Computed values

transition state (TS) of Al(CH3)3(g) + SiH(OSiH3)3(g) → AlH(CH3)2(g) + Si(CH3)(OSiH3)3(g), singlet path; second reactant: a molecular model of a hydride; surface modeled: silica by ωB97X-D3(BJ) => Al-C distance (breaking bond) 2.14 Å, Al-C Mayer bond order (breaking bond) 0.52, Si-H distance (breaking bond) 1.68 Å, Si-H Mayer bond order (breaking bond) 0.42, Al-H distance (forming bond) 1.65 Å, Al-H Mayer bond order (forming bond) 0.47
gaseous Al(iPr)⁺, doublet, cation of: isopropylaluminium by ωB97X-D3(BJ) => Al-C distance (center to ligand) 2.117 Å
gaseous AlMe(OH), name: hydroxo(methyl)aluminium by ωB97X-D3(BJ) => Al-C distance 1.965 Å, Al-O distance 1.711 Å, C-Al-O angle 115 degrees
the transition state of the gas-phase ligand exchange AlH(CH3)2 + Si2H6 → AlH2(CH3) + CH3SiH2SiH3, singlet path by ωB97X-D3(BJ) => Al-C distance (breaking bond) 2.09 Å, Al-C Mayer bond order (breaking bond) 0.61, Si-H distance (breaking bond) 1.70 Å, Si-H Mayer bond order (breaking bond) 0.43, Al-H distance (forming bond) 1.66 Å, Al-H Mayer bond order (forming bond) 0.47
pre-reaction complex of the gas-phase protolysis Al(C2H5)3 + HCOOH → Al(C2H5)2(HCOO) + C2H6, in the singlet electronic state by ωB97X-D3(BJ) => Al-C distance (bond that the reaction breaks) 2.01 Å, Al-C Mayer bond order (bond that the reaction breaks) 0.90, H-O distance (bond that the reaction breaks) 1.00 Å, H-O Mayer bond order (bond that the reaction breaks) 0.88, Al-O distance (bond that the reaction forms) 2.00 Å, Al-O Mayer bond order (bond that the reaction forms) 0.45
gaseous AlMe(NiPr2), name: (diisopropylamido)(methyl)aluminium by ωB97X-D3(BJ) => Al-C distance (center to ligand) 1.975 Å, Al-N distance 1.796 Å, C-Al-N angle 117 degrees
gas-phase reaction Al(CH3CH(CH3)O)(CH3)2 + SiH(OSiH3)3 → Al(Si(OSiH3)3)(CH3CH(CH3)O)(CH3) + CH4, second reactant: a molecular model of a hydride; surface modeled: silica by ωB97X-D3(BJ) => Al-C distance (reacting bond in the first reactant) 1.95 Å, Al-C Mayer bond order (reacting bond in the first reactant) 1.08, Hirshfeld charge on the Al in the first reactant 0.61 e, H-Si distance (reacting bond in the second reactant) 1.47 Å, H-Si Mayer bond order (reacting bond in the second reactant) 0.97
transition state for the gas-phase ligand-exchange reaction Al(CH3)2Cl + SiH2Cl2 → Al(CH3)Cl2 + SiH2ClCH3, on the S = 0 spin surface by ωB97X-D3(BJ) => Al-C distance (breaking bond) 2.07 Å, Al-C Mayer bond order (breaking bond) 0.60, Si-Cl distance (breaking bond) 2.37 Å, Si-Cl Mayer bond order (breaking bond) 0.60, Al-Cl distance (forming bond) 2.22 Å, Al-Cl Mayer bond order (forming bond) 0.73
product complex of the gas-phase ligand exchange Ru(C2H5)Cp(CO)2 + AlH3 → RuHCp(CO)2 + AlH2(C2H5), in the singlet electronic state by ωB97X-D3(BJ) => Al-C distance (bond that the reaction forms) 1.97 Å, Al-C Mayer bond order (bond that the reaction forms) 1.00
gaseous AlMe2(dmae), name: (2-dimethylaminoethoxo)dimethylaluminium by ωB97X-D3(BJ) => Al-C distance (center to ligand) 1.969 Å, Al-O distance 1.763 Å, Al-N distance 2.064 Å, C-Al-C angle 117 degrees, smallest C-Al-N angle 105 degrees, largest C-Al-N angle 108 degrees
gaseous [AlMe2(OtBu)]2 by PBE0-D3(BJ) => Al-C distance (centre to ligand) 1.961 Å, Al-O distance (centre to ligand) 1.852 Å, intrinsic atomic orbital charge on the central Al 1.18 e, Bader charge on the central Al 2.42 e, distance between the two central atoms 2.819 Å
the reactant complex of the gas-phase protolysis Al(CH3)3 + H2O2 → Al(CH3)2(OOH) + CH4, singlet by ωB97X-D3(BJ) => Al-C distance (bond that the reaction breaks) 1.99 Å, Al-C Mayer bond order (bond that the reaction breaks) 0.97, H-O distance (bond that the reaction breaks) 0.98 Å, H-O Mayer bond order (bond that the reaction breaks) 0.93, Al-O distance (bond that the reaction forms) 2.07 Å, Al-O Mayer bond order (bond that the reaction forms) 0.43
transition state for the gas-phase ligand-exchange reaction Si(CH3)4 + AlH3 → SiH(CH3)3 + AlH2(CH3), on the S = 0 spin surface by ωB97X-D3(BJ) => Al-C distance (forming bond) 2.04 Å, Al-C Mayer bond order (forming bond) 0.72
first-order saddle point on the gas-phase protolysis pathway from Al(C2H5)3 + N2H4 to Al(NH2NH)(C2H5)2 + C2H6, on the S = 0 spin surface by ωB97X-D3(BJ) => Al-C distance (breaking bond) 2.16 Å, Al-C Mayer bond order (breaking bond) 0.60, H-N distance (breaking bond) 1.32 Å, H-N Mayer bond order (breaking bond) 0.41, Al-N distance (forming bond) 1.94 Å, Al-N Mayer bond order (forming bond) 0.67
reactant complex of the gas-phase ligand exchange CoCp2 + AlH3 → CoHCp + AlH2Cp, multiplicity: doublet by ωB97X-D3(BJ) => Al-C distance (bond that the reaction forms) 2.79 Å, Al-C Mayer bond order (bond that the reaction forms) 0.22
gaseous Al(iPr), name: isopropylaluminium by ωB97X-D3(BJ) => Al-C distance (center to ligand) 2.000 Å
the transition state of the gas-phase ligand exchange Pt(MeCp)(CH3)3 + AlH3 → PtH(MeCp)(CH3)2 + AlH2(CH3), singlet path, step 2 of 2 by ωB97X-D3(BJ) => Al-C distance (bond that the reaction forms) 2.00 Å, Al-C Mayer bond order (bond that the reaction forms) 0.91
reaction intermediate of Al(CH3)3 + AlH3 → AlH(CH3)2 + AlH2(CH3) (ligand exchange, gas phase), singlet, both breaking and forming bonds present by ωB97X-D3(BJ) => Al-C distance (bond that the reaction breaks) 2.15 Å, Al-C Mayer bond order (bond that the reaction breaks) 0.56, Al-H distance (bond that the reaction breaks) 1.71 Å, Al-H Mayer bond order (bond that the reaction breaks) 0.48, Al-H distance (bond that the reaction forms) 1.74 Å, Al-H Mayer bond order (bond that the reaction forms) 0.44
transition structure for the gas-phase addition of Al(CH3)3 to the OSiH2OSiH2 ring to form Al(OSiH2OSiH2CH3)(CH3)2, singlet path; second reactant: a molecular model of a siloxane ring of two Si; surface modeled: silica by ωB97X-D3(BJ) => Al-C distance (breaking bond) 2.21 Å, Al-C Mayer bond order (breaking bond) 0.42, Si-O distance (breaking bond) 1.91 Å, Si-O Mayer bond order (breaking bond) 0.56, Al-O distance (forming bond) 1.79 Å, Al-O Mayer bond order (forming bond) 0.73
transition state (TS) of Al(CH3)3(g) + SiH(NH2)3(g) → AlH(CH3)2(g) + Si(CH3)(NH2)3(g), singlet path; second reactant: a molecular model of a hydride on nitride; surface modeled: silicon nitride by ωB97X-D3(BJ) (remark: another of the model's groups binds in the highest saddle, which may lie too low) => Al-C distance (breaking bond) 2.44 Å, Al-C Mayer bond order (breaking bond) 0.24, Si-H distance (breaking bond) 1.62 Å, Si-H Mayer bond order (breaking bond) 0.67, Al-H distance (forming bond) 2.14 Å, Al-H Mayer bond order (forming bond) 0.24
initial complex of Al(CH3)2Cl with AlH3 on the gas-phase ligand-exchange pathway to AlH(CH3)Cl + AlH2(CH3), in the singlet electronic state by ωB97X-D3(BJ) => Al-C distance (bond that the reaction forms) 4.03 Å, Al-C Mayer bond order (bond that the reaction forms) 0.00
gas-phase ligand exchange Al(N(CH3)2)3 + Al(CH3)3 → Al(N(CH3)2)2(CH3) + Al(N(CH3)2)(CH3)2 by ωB97X-D3(BJ) => Al-C distance (new bond in the first product) 1.95 Å, Al-C Mayer bond order (new bond in the first product) 1.10, Hirshfeld charge on the Al in the first product 0.57 e, Al-N distance (new bond in the second product) 1.78 Å, Al-N Mayer bond order (new bond in the second product) 1.14, Hirshfeld charge on the Al in the second product 0.57 e
gas-phase reaction Al(CH3)3 + cyclo[OSiH2OSiH2OSiH2OSiH2] → Al(OSiH2OSiH2OSiH2OSiH2CH3)(CH3)2, second reactant: a molecular model of a siloxane ring of four Si; surface modeled: silica by ωB97X-D3(BJ) => Al-C distance (reacting bond in the first reactant) 1.96 Å, Al-C Mayer bond order (reacting bond in the first reactant) 1.05, Hirshfeld charge on the Al in the first reactant 0.59 e, Si-O distance (reacting bond in the second reactant) 1.63 Å, Si-O Mayer bond order (reacting bond in the second reactant) 1.12, Hirshfeld charge on the Si at the reaction site in the second reactant 0.5 e
gaseous Al(iBu)2⁺, singlet, cation of: diisobutylaluminium by ωB97X-D3(BJ) => Al-C distance (center to ligand) 1.915 Å, C-Al-C angle 170 degrees
gaseous AlMe2(iBu), name: isobutyldimethylaluminium by ωB97X-D3(BJ) => Al-C distance (center to ligand) 1.962 Å, C-Al-C angle 120 degrees
product complex of the gas-phase ligand exchange Pt(MeCp)(CH3)3 + AlH(CH3)2 → PtH(MeCp)(CH3)2 + Al(CH3)3, in the singlet electronic state by ωB97X-D3(BJ) => Al-C distance (bond that the reaction forms) 1.97 Å, Al-C Mayer bond order (bond that the reaction forms) 1.05
reactant complex of the gas-phase ligand exchange MoHCp(CO)3 + AlH3 → MoH2(CO)3 + AlH2Cp, in the singlet electronic state by ωB97X-D3(BJ) => Al-C distance (bond that the reaction forms) 3.28 Å, Al-C Mayer bond order (bond that the reaction forms) 0.00
initial complex of Rh(CH2CHCH2)3 with AlH(CH3)2 on the gas-phase ligand-exchange pathway to RhH(CH2CHCH2)2 + Al(CH2CHCH2)(CH3)2, in the singlet electronic state by ωB97X-D3(BJ) => Al-C distance (bond that the reaction forms) 2.93 Å, Al-C Mayer bond order (bond that the reaction forms) 0.03
the transition state of the gas-phase ligand exchange Rh(C2H4)2Cp + AlCl3 → Rh(C2H4)2Cl + AlCpCl2, singlet path, step 1 of 2 by ωB97X-D3(BJ) => Al-C distance (bond that the reaction forms) 2.03 Å, Al-C Mayer bond order (bond that the reaction forms) 0.79
reaction intermediate of Ti(CH3)Cl3 + AlH3 → TiHCl3 + AlH2(CH3) (ligand exchange, gas phase), singlet, both breaking and forming bonds present by ωB97X-D3(BJ) => Al-C distance (bond that the reaction forms) 2.14 Å, Al-C Mayer bond order (bond that the reaction forms) 0.50
gaseous Al(CF3)3⁻, doublet, anion of: tris(trifluoromethyl)aluminium by ωB97X-D3(BJ) => Al-C distance (center to ligand) 2.060 Å, C-Al-C angle 106 degrees
pre-reaction complex in the gas-phase reaction of Al(CH3)3 with Si(OH)(OSiH3)3 to give Al(OSi(OSiH3)3)(CH3)2 and CH4, singlet; second reactant: a molecular model of a lone silanol; surface modeled: silica by ωB97X-D3(BJ) => Al-C distance (bond that the reaction breaks) 1.98 Å, Al-C Mayer bond order (bond that the reaction breaks) 1.04, H-O distance (bond that the reaction breaks) 0.96 Å, H-O Mayer bond order (bond that the reaction breaks) 0.89, Al-O distance (bond that the reaction forms) 2.02 Å, Al-O Mayer bond order (bond that the reaction forms) 0.40